Simulation summary

| Compound | Space group | Functional | Result |
|---|---|---|---|
| ordered Ba0.2Sr0.8O | R-3m, No. 166 | r2SCAN meta-GGA | net magnetization 0.00 μ_B/atom |
| LiCoN | Pnma, No. 62 | r2SCAN meta-GGA | density 4.39 g/cc; E_hull (compound itself excluded from the hull) 14 meV per atom; cohesive energy (E_coh) 3.95 eV atom⁻¹ |